When substitutional Au on the Pt site (site 1 of 5) in Pt₇Ag₅ (space group Pmm2) (1 in every 21 substituted) is calculated with HISS, the N(E) within ~0.4 eV of EF is 0.427 states/eV per atom.

When neutral H in an interstitial position in RbK₃Na₂As₂ (space group P3m1) (calculated in a cell of 32 atoms) is calculated with r²SCAN+D4 (remark: doubtful: the moment doesn't fit the electron count, so bands are partly filled on this k-mesh), the calculated widest DOS gap near the Fermi level EF is 0.821 eV and the calculated E_LUMO − E_HOMO is 0.000 eV.

When Ba₂GeAs₂ (space group P2₁/c) is calculated with HSE06, the median of the optical transition energies is 3.674 eV.

We ran r²SCAN on a neutral Au vacancy in BaSrAu₄ (space group P6/mmm) (calculated in a cell of 24 atoms) and found that its N(E) within ~0.4 eV of EF is 0.320 states/eV per atom.

When Sc₅HfZn₆ (space group Cmmm) is calculated with PET-OMat-S (machine-learned potential), the atomic volume is 18.7 Å³ per atom.

When neutral O in an interstitial position in AgIn₄AlSe₈ (space group P4̄2m) (pure-element reservoirs, 28-atom supercell) is calculated with PBEsol+D3 (remark: doubtful: it includes the strain energy of another functional's geometry), the formation energy is -1.30 eV.

When substitutional Sb on the Bi site (site 1 of 2) in Bi₃AsS₆ (space group Cmc2₁) (dopant: Sb, 16.7%) is calculated with DSH (remark: doubtful: the cells may differ in a second way, such as a distortion that only some of them made, so their differences needn't come from the stated change), the calculated widest DOS gap near the Fermi level EF is 2.013 eV and the calculated E_LUMO − E_HOMO is 2.013 eV.

We ran HSE06 on a (112̄0)-oriented LiAgC₂ surface (space group P6̄m2) (t_film = 5.6 Å) and found that its calculated electronic band gap is 3.06 eV.